DFT results

1. NiZrF6 (space group R-3, no. 148): HISS (remark: doubtful) orientationally averaged effective hole mass (harmonic average) 7.235 mₑ
2. GaAl6Sb3As4 (space group C2/m, no. 12): AM05 N(E) within ~0.4 eV of E_F 0.377 states/eV per atom
3. Au2CdGeS3Se (space group Cm, no. 8): hybrid DFT (HSE06) average distance from the Au site to its 4 nearest neighbors 2.697 Å
4. ZrTa2SiC2 (space group P63mc): MACE-MPA-0 (machine-learned potential) (remark: without LO-TO splitting) maximum zone-center phonon frequency (no LO-TO splitting) 588 cm-1
5. Cs2LiRhCl6 (space group P-3m1, no. 164): vdW-DF3-opt2 elastic tensor component C33 42.49 GPa, elastic tensor component C44 5.72 GPa, polycrystalline Poisson's ratio ν (Hill average) 0.278, polycrystalline P-wave velocity 2.910 km s⁻¹, transverse sound velocity v_t of the polycrystalline aggregate 1.613 km s⁻¹, Debye temperature from elastic wave velocities 180.7 K
6. MoO2Br2 (space group Cc): SCAN+rVV10 theoretical minimum direct energy gap 1.536 eV
7. ZnCd3C4N8 (space group R-3m): DFT (PBEsol) cell volume per atom 12.4 A^3/atom
8. Sc4AsSb2Bi (space group P2/m, no. 10): DFT (r2SCAN) lowest zone-center optical phonon frequency (negative if imaginary) 73.32 cm-1
9. YHBr2 (space group P63/mmc, no. 194): r2SCAN+D3(BJ) cell parameter a 3.816 Å, lattice constant c 14.04 Å, volumetric mass density 4.684 g cm⁻³, ⟨d_NN⟩ 2.559 Å, minimum distance from Br to its nearest neighbors 2.915 Å, maximum first-shell Br–neighbour separation r_max 2.915 Å
10. NbReSeTe3 (space group P3m1, no. 156): r2SCAN+rVV10 degree of spin polarisation around E_F -11.31 %
11. Na4AgI5 (space group Immm): PET-MAD-S 1.6 (machine-learned potential) (remark: without LO-TO splitting) maximum zone-center phonon frequency (no LO-TO splitting) 166 cm-1
12. Ru2Rh (space group P-6m2): PET-OMat-S (machine-learned potential) cell volume per atom 13.9 A^3/atom
13. InGaAl2N4 (space group Cm): DFT (r2SCAN) formation enthalpy -0.96 eV/atom
14. Te2O2I7F (space group P1, no. 1): rVV10 bulk modulus B 11 GPa
15. Ti3Pt5 (space group P4/mmm, no. 123): DFT (r2SCAN) N(E) within ~0.2 eV of E_F 0.447 states/eV per atom
16. KGaSSe (space group R3m, no. 160): rev-vdW-DF2 (remark: doubtful: it includes the strain energy of another functional's geometry) formation enthalpy -0.85 eV/atom
17. BaAgZn2 (space group R3m, no. 160): DFT (PBEsol) bulk modulus B 43 GPa
18. NbSbP2O10 (space group P4mm, no. 99), -1.6% biaxial strain in the (001) plane: HISS+SOC theoretical band gap 4.69 eV
19. L12 NbRu3 (space group Pm-3m, no. 221): DFT (r2SCAN) volumetric mass density 11.34 g cm⁻³, ⟨d_NN⟩ 2.738 Å, cell parameter a 3.871 Å, average distance from the Ru site to its 12 nearest neighbors 2.738 Å
20. ordered Mg0.25Hg0.75S (space group P-43m, no. 215): DFT (PBEsol) lowest zone-center optical phonon frequency (negative if imaginary) 22.35 cm-1
21. CaGaAsO (space group P63mc, no. 186): hybrid DFT (HSE06) theoretical band gap 2.47 eV
22. CuIn (space group P63/mmc, no. 194): hybrid DFT (HSE06) formation enthalpy 0.01 eV/atom
23. ZrMo2O8 (space group C2/c), -2% uniaxial strain along [100]: DFT (r2SCAN) maximum first-shell Mo–neighbour separation r_max 2.032 Å, mean transverse normal strain 1.074 %
24. TiMoSi2C4 (space group P3m1, no. 156), at 16 GPa: vdW-DF2 cell volume per atom 11.4 A^3/atom